DFT results

DD-RSH-CAM run on ZB indium monophosphide, Mn in an interstitial position (remark: this charge state isn't settled) finished: shortest Mn–P separation, defect charge +2 = 2.53 Å